Simulation summary

According to r2SCAN, the selenium–vacancy complex (Se_{P}–Vac_{In}) in zinc-blende InP [#216] (charge -2, atom: Se with 3 In at 2.65 Å, part of the defect) has a ground-state partial charge on selenium from Bader analysis of -0.67 e.